{"compound": "Ru2NpGd", "space_group": "P4/mmm", "method": "r2SCAN", "imaginary dielectric function ε2 (interband only) at 0.5 eV": 86, "imaginary dielectric function ε2 (interband only) at 0.75 eV": 58, "imaginary dielectric function ε2 (interband only) at 1 eV": 33, "imaginary dielectric function ε2 (interband only) at 1.25 eV": 28, "imaginary dielectric function ε2 (interband only) at 1.5 eV": 28, "imaginary dielectric function ε2 (interband only) at 2 eV": 23}
{"compound": "SnZr3", "space_group": "Pm-3m", "method": "r2SCAN", "imaginary dielectric function ε2 (interband only) at 0.5 eV": 70, "imaginary dielectric function ε2 (interband only) at 0.75 eV": 55, "imaginary dielectric function ε2 (interband only) at 1 eV": 40, "imaginary dielectric function ε2 (interband only) at 1.25 eV": 36, "imaginary dielectric function ε2 (interband only) at 1.5 eV": 32, "imaginary dielectric function ε2 (interband only) at 2 eV": 13}
{"compound": "ordered NiIn0.5Ga0.5", "space_group": "P6_3/mmc", "method": "r2SCAN", "imaginary dielectric function ε2 (interband only) at 3 eV": 8.9, "imaginary dielectric function ε2 (interband only) at 5 eV": 10}
{"compound": "Ga2Zn2Ir3", "space_group": "R-3m", "method": "r2SCAN", "imaginary dielectric function ε2 (interband only) at 3 eV": 7.1, "imaginary dielectric function ε2 (interband only) at 5 eV": 7.4}
{"compound": "Al2Pt7Ca3", "space_group": "R-3m", "method": "r2SCAN", "imaginary dielectric function ε2 (interband only) at 3 eV": 9.7, "imaginary dielectric function ε2 (interband only) at 5 eV": 4.9}
{"compound": "Ag5Ba", "space_group": "P6/mmm", "method": "r2SCAN", "imaginary dielectric function ε2 (interband only) at 0.5 eV": 60, "imaginary dielectric function ε2 (interband only) at 0.75 eV": 40, "imaginary dielectric function ε2 (interband only) at 1 eV": 21, "imaginary dielectric function ε2 (interband only) at 1.25 eV": 15, "imaginary dielectric function ε2 (interband only) at 1.5 eV": 13, "imaginary dielectric function ε2 (interband only) at 2 eV": 7.4}
{"compound": "Zr4InS8", "space_group": "R-3m", "method": "r2SCAN+rVV10", "imaginary dielectric function ε2 (interband only) at 0.5 eV": 10, "imaginary dielectric function ε2 (interband only) at 0.75 eV": 3.6, "imaginary dielectric function ε2 (interband only) at 1 eV": 2.7, "imaginary dielectric function ε2 (interband only) at 1.25 eV": 3.1, "imaginary dielectric function ε2 (interband only) at 1.5 eV": 3.3, "imaginary dielectric function ε2 (interband only) at 2 eV": 3.3}
{"compound": "FeNi9Ga2", "space_group": "P4/mmm", "method": "r2SCAN", "imaginary dielectric function ε2 (interband only) at 0.5 eV": 44, "imaginary dielectric function ε2 (interband only) at 0.75 eV": 79, "imaginary dielectric function ε2 (interband only) at 1 eV": 67, "imaginary dielectric function ε2 (interband only) at 1.25 eV": 51, "imaginary dielectric function ε2 (interband only) at 1.5 eV": 40, "imaginary dielectric function ε2 (interband only) at 2 eV": 27}
{"compound": "MnW2TaB4", "space_group": "Pmm2", "method": "r2SCAN", "imaginary dielectric function ε2 (interband only) at 0.5 eV": 62, "imaginary dielectric function ε2 (interband only) at 0.75 eV": 35, "imaginary dielectric function ε2 (interband only) at 1 eV": 36, "imaginary dielectric function ε2 (interband only) at 1.25 eV": 36, "imaginary dielectric function ε2 (interband only) at 1.5 eV": 29, "imaginary dielectric function ε2 (interband only) at 2 eV": 21}
{"compound": "La3Ba5Te8", "space_group": "R-3m", "method": "r2SCAN+rVV10", "imaginary dielectric function ε2 (interband only) at 3 eV": 3.0, "imaginary dielectric function ε2 (interband only) at 5 eV": 7.2}
{"compound": "Sr2Zn3Al4Si", "space_group": "P-4m2", "method": "r2SCAN", "imaginary dielectric function ε2 (interband only) at 3 eV": 20, "imaginary dielectric function ε2 (interband only) at 5 eV": 4.9}
{"compound": "EuTiO3", "space_group": "Pm-3m", "method": "r2SCAN", "imaginary dielectric function ε2 (interband only) at 3 eV": 0.31, "imaginary dielectric function ε2 (interband only) at 5 eV": 7.4}